Simulation summary

Q: What does r2SCAN+rVV10 on rev-vdW-DF2 geometries give for an ordered monolayer of the phosphonic acid C12H27O3P (R-PO(OH)2 → RPO3* + H2, R = dodecyl) on bare TiN(100) (remark: this kind of calculation missed its lab check)?
A: The surface density that minimises the energy per adsorbed molecule (3.2, 3.74 and 4.48 compared) is 3.20 molecules/nm².

Task: estimate the ωB97M-V//ωB97X-D3(BJ) result for the gas-phase Br-loss channel [CHF2Br]⁺ → [CHF2]⁺ + Br (remark: not checked against measurements).
Answer: dissociation energy D_0 0.63 eV

Task: estimate the PBEsol result for Ir_4 cluster on the clean IrO2(110) surface (most stable configuration found, no reaction with the surface) (remark: the same calculation in r2SCAN+rVV10 missed its lab check; may include a change of the surface itself; the thin slab distorts).
Answer: cluster binding energy per atom vs. separated adatoms on the surface (positive = bound) 1.84 eV, reaction energy for cluster(N) → cluster(N−1) + isolated adatom, all adsorbed 3.14 eV, excess energy per atom relative to the bulk metal 1.81 eV, per-atom atomisation energy of the adsorbed cluster into gas-phase atoms, leaving the clean slab 6.57 eV and E_frag (2 + 2 atoms, fragments adsorbed) 2.71 eV

Task: estimate the r2SCAN result for monoclinic (P21/c) ZrO2 with Gd on 6.25% of the cation sites and compensating vacancies on 1.56% of the O sites (clamped to the polar phase's (111) plane at +2% biaxial strain, in its own lowest orientation, one quasi-random Zr30Gd2O63 cell) (remark: not checked against measurements).
Answer: shortest edge length of the pseudo-cubic unit cell 5.028 Å, middle pseudocubic lattice parameter 5.176 Å and length of the longest pseudocubic cell edge 5.361 Å

Q: What does PBEsol on r2SCAN+rVV10 geometries give for perovskite-type SrTiO3 co-doped on the Sr sublattice with 1 La and 1 Li per 8 formula units (lowest arrangement found, stress-free, space group Amm2, pseudocubic axes a ≤ b ≤ c) (remark: not checked against measurements)?
A: The mean Born effective charge Z*_aa of O is -3.13 e, the site-averaged b-axis Born effective charge of oxygen is -3.04 e and the average Born effective charge of O along the c axis is -3.04 e.

Q: What does RPBE give for an N dangling bond (backed by two Si and one Al) near the interface of Si3N4 on the polar faces of Al0.25Ga0.75N (1.2 Å into the amorphous Si3N4 from interface 1, the metal face, (0001), of Al0.25Ga0.75N against Si3N4, total charge 0, reaction: N-H + H′2 → N-H′ + HH′) (remark: one path at one site in one model; an end point may not be fully relaxed; the path dips below its end; not checked against measurements)?
A: The E_FS relative to isolated neutral passivated site + H2(g) is 1.54 eV.

Task: estimate the PBE0-D3(BJ) result for gaseous Hf(SiCl3)Cl3.
Answer: permanent dipole moment 2.26 D, HOMO level -8.06 eV, theoretical H-L gap 5.16 eV, ZPE 24.7 kJ/mol, standard molar entropy S°_m(298 K) 490 J/(mol K) and harmonic vibrational frequency of the most intense IR band 563 1/cm

Q: What does PBE0-D3(BJ) give for the gas-phase reaction Co(acac)(C2H4)2 + H2 → CoH(C2H4)2 + Hacac (acac: acetylacetonato) (remark: not checked against measurements; a ground state's spin is unsure)?
A: The enthalpy of reaction at 298 K is 131.3 kJ/mol and the ΔrS(298 K, 1 bar) is 72 J/(mol K).

Task: estimate the HSE06 result for the nitrogen-on-oxygen substitutional defect in amorphous indium-gallium-zinc oxide (In:Ga:Zn molar ratio of 3:2:1) (E_F = E_C, μ = ½E(N2) and ½E(O2), site with original d(O–Ga) = 1.82 Å, d(O–Zn) = 1.88 Å, d(O–In) = 2.14 Å) (remark: a learned potential made the glass; not checked against measurements, and a related check on crystals missed; one site in one model).
Answer: formation energy in charge state +1 4.38 eV and formation energy in charge state -1 4.43 eV

Task: estimate the RPBE//rev-vdW-DF2 result for Al(N(CH3)2)3* → Al(N(CH3)2)2* + N(CH3)2* on the Al/Co-terminated CoAl(110) surface (remark: this method puts whole depositions too far uphill).
Answer: reaction energy for separately adsorbed reactants and products 0.04 eV

Q: What does r2SCAN ΔSCF on r2SCAN+rVV10 geometries give for an S atom (in a molecule with no bond to the surface; bonded to H and C; accepting an H bond from O) of intact adsorbed BuSH on (101) face of alpha-cristobalite SiO2 carrying 4.9 hydroxyls per square nanometre as single silanols (adsorbate coverage of 0.61 per nm²) (remark: not checked against measurements)?
A: The core-level S 2p3/2 binding-energy shift (relative to S bonded to H and C in gaseous BuSH) is -0.03 eV, the initial-state part of the S 2p3/2 shift (relative to S bonded to H and C in gaseous BuSH) is 0.92 eV and the final-state (screening) part of the S 2p3/2 shift (relative to S bonded to H and C in gaseous BuSH) is -0.95 eV.

Q: What does RPA@PBEsol//r2SCAN+rVV10 give for EtOH adsorbed on Si(100)-(2×1), with one OH and one H on each dimer, and every OH on the same side of the row (coverage 0.85 per nm², intact) (remark: not checked against measurements)?
A: The E_slab+ads − E_slab − E_ads,free is -0.65 eV.

Q: What does r2SCAN give for the Σ5 (310)[001] symmetric tilt grain boundary in fcc Ag (extension normal to the interface at 0 K, in-plane cell vectors frozen, 40-site bicrystal, minimum width 4.1 Å, interfaces 13 Å apart, 450 eV kinetic energy cutoff, strain relative to the solute-free bicrystal length, tensile stress positive)?
A: The σ_nn(ε = 0%) is 0.6 GPa, the σ_nn(ε = 3%) is 3.5 GPa, the σ_nn(ε = 6%) is 5.6 GPa, the σ_nn(ε = 9%) is 7.4 GPa, the σ_nn(ε = 12%) is 8.8 GPa and the σ_nn(ε = 13.5%) is 9.2 GPa.

Task: estimate the r2SCAN ΔSCF on r2SCAN+rVV10 geometries result for an O atom (bonded to H and C; donating an H bond to O) of intact adsorbed CF3COOH on (110) surface of molybdenum with a 2×1 superstructure of oxygen in threefold hollows at half-monolayer coverage (adsorbate coverage of 0.89 per nm²) (remark: its lab check passed, but had no case like this; at best metastable, as a reacted form is lower).
Answer: E_B(O 1s) (E_F = 0, calibrated to one experimental line) 533.16 eV

Task: estimate the rev-vdW-DF2 result for breakdown of CH2OH already adsorbed on rhodium (111) into CH2* and OH* (remark: this method missed its lab check).
Answer: activation energy (E_a) relative to the adsorbed reactant state 0.94 eV

Q: What does PBEsol give for rutile TiO2 with 2 In for Ti and 2 Ta for Ti in 8 formula units (lowest arrangement found, stress-free, space group Ima2, the ideal rutile cell's axes a ≤ b, single domain at 0 K and fixed strain) (remark: the same calculation in r2SCAN+rVV10 missed its lab check; undoped rutile TiO2 comes out much too soft)?
A: The isotropic average of the static dielectric tensor is 97.8, the a-axis static dielectric constant is 98.4, the zero-frequency dielectric constant for E ∥ b is 98.4 and the ε_c(0) is 96.7.